alpha-ThSi2-type LaSi2 [I41/amd] was studied in r²SCAN, where its volume equals 21.9 Å³ per atom.
Within r²SCAN, 1T-ZrTe2 [P-3m1] is found to have a magnetic moment of 0.00 μB per atom.
NaW3O9 [Cmmm, no. 65] was studied in r2SCAN+rVV10, where its volume equals 12.8 Å³ per atom.
Within r2SCAN, on the structure from HSE06, of the electrons alone, at long wavelengths, CuAsTe2 [P3m1] is found to have a refractive index in r2SCAN of 6.142 and a birefringence in r2SCAN of 2.046.